Simulation summary

Within ωB97X-D3(BJ), gaseous YBr (name: yttrium monobromide) is found to have an Y–Br distance of 2.525 Å.
Within r2SCAN+rVV10//rev-vdW-DF2, the reaction AlH(CH3)2Cl* + RuCl(CO)3* → Ru(CH3)Cl(CO)3* + AlH(CH3)Cl* on Al-terminated RuAl(100) (remark: this method puts whole depositions too far uphill) is found to have a reaction energy E_rxn, non-interacting separate adsorbates of 0.93 eV.
Within rev-vdW-DF2//r2SCAN+rVV10, the etch step CHF3(g) → CF2 (near the surface, with no covalent bond to it) + F (on 1 Sn) + H (on 1 O) (CHF3 breaking its C-F bond) on bare rutile SnO2(110) (1.29 nm² cell) (remark: not checked against measurements; sensitive to the slab's thickness; the product is barely a minimum) is found to have a backward activation energy Ea,b of 0.00 eV.
Within DFT-r2SCAN, an O atom (bonded to 2 In, 1 Ga and 1 Zn; 2.80 Å from the defect) at an O vacancy (charge +2; the missing O was bonded to 3 In and 1 Zn; nearest metals Zn at 2.1 Å, In at 2.4 Å, In at 2.7 Å, In at 2.8 Å and Ga at 3.2 Å) in amorphous In-Ga-Zn oxide (In:Ga:Zn = 4:1:1) (remark: not checked against measurements; a learned potential made the glass; includes a lasting rearrangement of the glass; without the cell's charged background, about 0.2 eV higher per unit of positive charge; with the core hole its sign may differ) is found to have an O 1s BE shift (initial state only) vs. mean O BE of the defect-free film of 0.57 eV and an initial-state oxygen 1s core-electron binding energy minus that of the same atom without the defect of 0.36 eV.
Hf at a substitutional site in molybdenum [Im3̄m] was studied in RPBE + defect scattering theory, where its dilute-limit defect resistivity per at.% equals 1.02 μΩ cm per at.%.
the dissociative (e,2e) reaction of gas-phase GaF yielding Ga⁺ and atomic F was studied in B2GP-PLYP-D3(BJ)//ωB97X-D3(BJ) (remark: not checked against measurements), where its Eth (thermochemical, 0 K) equals 11.93 eV.
Within DFT-r2SCAN, monoclinic (P21/c) HfO2 with Al on 6.25% of the cation sites and P on 6.25% of the cation sites (stress-free, one quasi-random Hf28Al2P2O64 cell) (remark: not checked against measurements) is found to have a tr(ε∞)/3 of 4.33.
The adsorbed product of the step Si-H* + Hf(OMe)4 → Si-Hf(OMe)3* + MeOH on (2×1)-reconstructed Si(100) surface with each dimer atom capped by one H (surface coverage 0.85 nm⁻²) was studied in r2SCAN on r2SCAN+rVV10 geometries (remark: the product may have lower forms), where its E_vac(with adsorbate) − E_vac(without adsorbate) equals -0.88 eV.
The reaction Hf(NO3)4 → HfN4O12* (with its ring open) at a full inhibitor layer of acetic acid (bound by AcOH → C2H3O2* + ½ H2; 7.6 per nm²) on bare Ru(0001) (1.57 nm² cell) was studied in rev-vdW-DF2//r2SCAN+rVV10 (remark: not checked against measurements; a product has no bond to the surface, and might desorb; includes a rearrangement of the surface; the inhibitors move aside, over an unknown barrier), where its reaction energy to the adsorbed products, relative to the separated reactants equals -2.14 eV.
Within PBEsol on HSE06 geometries, O-site F next to Zn-site Li in IGZO [P2/m] (Ga and Zn ordered in rows, charge +1, spin 1/2, on the O site with 3 In and 1 Zn at a mean 2.12 Å, about Cs symmetry, nucleus: In with 6 O at 2.14 to 2.24 Å, 4.58 Å from the atom with the most spin, mean of 2 alike) (remark: the sign means little, as η is near 1) is found to have a ¹¹⁵In nuclear quadrupole coupling constant of 158 MHz.
Within one-shot HSE06 on r2SCAN+rVV10 orbitals and geometries, a free-standing (110) film of 4 cation layers cut from non-polar orthorhombic (Pbcn) HfO2 (indexed on a 4.9 × 5.7 × 5.2 Å cell, with 2 H2O taken up on each face per 39 Å² cell) (remark: not checked against measurements; sensitive to the arrangement of H) is found to have an ionisation energy change ΔIE from the bare film (bulk band-edge reference, two-face average) of 0.32 eV.
H at a vacancy trap site in iron [Im3̄m] (ferromagnetic state, H–Fe coordination number 5) was studied in PBEsol on rescaled RPBE geometries, where its binding energy of interstitial hydrogen to the vacancy excluding ZPE (positive for attraction) equals 0.72 eV and its energy released on trapping interstitial hydrogen at the vacancy (positive if exothermic, with RPBE zero-point correction) equals 0.82 eV.
thermal ALD of NiSi₂ on its own Si-terminated (111) facet with Ni(iPr2DAD)2 in the first half-cycle and SiH₃N(CH₃)₂ in the second (doses: 10 Pa for 2 s then 100 Pa for 10 s, with 5 s purges, iPr-dad: 1,4-diisopropyl-1,4-diazabutadiene) was studied in a mean-field microkinetic model on optB88-vdW//rev-vdW-DF2 (worse than guessing on published processes) (remark: this model missed its lab check; growth from the precursor alone may be false; the model has no sink for the precursor's carbon, so any that stays limits growth; no growth of NiSi2, with solid Si3N4 favoured; that may be false, as this functional puts deposition too far uphill; not yet steady), where its net Ni GPC at 100 °C equals 0.00 atoms/nm² and its net Si GPC at 100 °C equals 0.00 atoms/nm².
Cu(CF3C(O)CC(CF3)O)(hfac) adsorbed on Al-terminated θ-CuAl2(001) (hfac: hexafluoroacetylacetonate) was studied in RPBE//rev-vdW-DF2 (remark: the same calculation in rev-vdW-DF2 missed its lab check), where its E_form (ref. Cu(s), H₂O(g), CH₄(g), HF(g), H₂(g)) equals 21.28 eV.
A Ga atom (bonded to 5 O; 3.86 Å from the defect) at interstitial H (charge -1; as H on metal; nearest metals Ga at 1.5 Å, Ga at 2.7 Å, Ga at 2.9 Å, Ga at 3.1 Å and Ga at 3.4 Å) in amorphous form of Ga₂O₃ was studied in HSE06 on r2SCAN geometries (remark: such values missed their lab check; a learned potential made the glass; usually not the lowest form at this charge), where its ⁷¹Ga quadrupolar coupling constant C_Q equals -11.0 MHz.
SiH₂(ads) → SiH(ads) + H(ads) on C54-TiSi₂(131) (Si/Ti termination, a < b < c) was studied in harmonic transition-state theory on optB88-vdW//rev-vdW-DF2 (remark: the same calculation in rev-vdW-DF2 missed its lab check on barriers), where its log10(kf/s⁻¹) at 200 °C equals 10.2, its log10(kf/s⁻¹) at 300 °C equals 10.7, its log10(kf/s⁻¹) at 400 °C equals 11.2 and its log10 of the reverse rate constant in s⁻¹ at 300 °C, per site at unit coverages equals 10.6.
the niobium–technetium neutral-atom pair in isolation (lowest-lying state found, classical elastic scattering, repulsive part of the interaction, Tc initially at rest, vs. Nb lab kinetic energy) was studied in scalar-relativistic r2SCAN (remark: not checked against measurements), where its nuclear stopping cross section per target atom at a projectile energy of 195 eV equals 421 eV Å², its nuclear stopping cross section per target atom at a projectile energy of 585 eV equals 864 eV Å², its nuclear stopping cross section per target atom at a projectile energy of 1949 eV equals 1690 eV Å² and its nuclear stopping cross section per target atom at a projectile energy of 5847 eV equals 2680 eV Å².
Within PBE0-D3(BJ)//ωB97X-D3(BJ), gaseous ZrFCl⁻ (doublet, anion of: chlorofluorozirconium) (remark: a ground state's spin is unsure) is found to have an electronic energy difference E(quartet) − E(doublet) of 0.08 eV.
the Cl_O defect in a-In-Zn-O (In/Zn = 1/5) (O site, pre-defect bonds 2.00/2.11 Å to Zn and 2.15/2.21 Å to In, EF = EC, vs. ½Cl₂ and ½O₂) was studied in HISS (remark: a learned potential made the glass; not checked against measurements; one site in one model), where its E_form, charge state +1 equals 1.57 eV.
the aqueous oxidation of the Si-H bond of Si-H at a corner of a ten-atom cage cut from silicon and capped with H, as on a (111) face (a cluster model of silicon) by H2O2 (stepwise oxidation mechanism, 3 additional explicit waters, etchant concentration 1 mol/L) was studied in LC-ωPBE-D3(BJ)/SMD//B3LYP-D4 (remark: this method missed its lab check), where its ΔG‡ at 25 °C (maximum rise in G from the reactants or any prior minimum) equals 167.7 kJ mol⁻¹ and its decadic logarithm of the Eyring–Polanyi rate per bond in s⁻¹ at 25 °C with etchant at 1 mol dm⁻³ equals -16.6.
Within DFT-r2SCAN, an O atom (bonded to 2 Ga and 1 Zn at 1.85 to 1.98 Å) in amorphous Ga-Zn-O with Ga:Zn = 1:1 (quenched structure 1, no defects) (remark: such values missed their lab check; a learned potential made the glass) is found to have a C_Q (e²qQ/h) of ¹⁷O of -5.19 MHz and a quadrupolar asymmetry parameter ηQ of 0.85.
Within transition-state theory on r2SCAN+rVV10, the reaction O-H* + RuO4 → O-RuO3(OH)* on amorphous SiO₂ surface bearing 4.1 OH groups per nm² (1.45 nm² supercell, gas pressure 10 Pa) (remark: this method missed its lab check on sticking probabilities; one patch of a glass that a learned potential made; the product can fall back, so it assumes a further step that takes 1 s; the slab has a lower form) is found to have a common logarithm of the net per-site reaction rate in s⁻¹ at 150 °C, competition from other reactions ignored of -19.1, a common logarithm of the net per-site reaction rate in s⁻¹ at 250 °C, competition from other reactions ignored of -17.8, a common logarithm of the net per-site reaction rate in s⁻¹ at 350 °C, competition from other reactions ignored of -16.9 and a common logarithm of the net per-site reaction rate in s⁻¹ at 450 °C, competition from other reactions ignored of -16.2.
The band of the skeletal bend at N bonded to two C and Hf (mixed with the skeletal bend at Hf bonded to four N and Si; one mode per cell) at the reacting site after the step Hf(NEtMe)4 → Hf(NEtMe)3* + NEtMe* on bare (0001) surface of β-Si₃N₄ (1.5 nm² surface cell) was studied in DFT-PBEsol (remark: not checked against measurements; the product may have lower forms), where its integrated IR absorption intensity per cell, polarised along the surface normal equals 0.1 km/mol.
A C atom (bonded to 3 H and C; one of 3 alike) of intact adsorbed dicobalt hexacarbonyl tert-butylacetylene on Ir(111) slab with a p(2×2) array of O adatoms in threefold fcc positions (¼ monolayer) (surface coverage 0.98 nm⁻²) was studied in PBEsol ΔSCF on r2SCAN+rVV10 geometries (remark: not checked against measurements; at best metastable, as a reacted form is lower), where its core-level C 1s binding-energy shift (relative to C bonded to 3 H and C in gaseous CCTBA, after adding the adsorbate-free surface's work function) equals -0.94 eV.